First-principles data

compound; theory; valence band offset ΔE_v (positive if lower in the substrate) [eV]; conduction band offset ΔE_c (positive if lower in the substrate) [eV]
film of B1 MgO (100) on cubic PbS (100); r2SCAN+rVV10 with HSE06 band edges; -1.81; 4.44
film of cubic RbCl (100) on cubic PbTe (100), fit 2; r2SCAN+rVV10 with HSE06 band edges; -2.72; 3.18
film of cubic ZnTe (110) on cubic Y₃Al₅O₁₂ (110); r2SCAN+rVV10 with HSE06 band edges; 2.98; -1.23
film of rhombohedral YI₃ (0001) on trigonal SrMg₂Sb₂ (0001); r2SCAN+rVV10 with HSE06 band edges; -2.77; -0.685